Simulation summary

[r2SCAN+rVV10] Fd-3m TiW(110) [bcc (110)] on P-62m Pd2Si(10-10) (remark: the work of separation and contact potential missed their lab checks): contact potential difference = -0.26 eV
[r2SCAN+rVV10] TaN(11-20) (P-62m) with a Mg(0001) overlayer: contact potential difference = -1.25 eV
[r2SCAN+rVV10] Pmmn Ag3Sn(001) on I-43m Pd16S7(110) (remark: the work of separation and contact potential missed their lab checks): contact potential difference = -0.61 eV
[r2SCAN+rVV10] Pnma HfSi(110) on Fm-3m HgPo(110) (remark: the work of separation and contact potential missed their lab checks): contact potential difference = -0.57 eV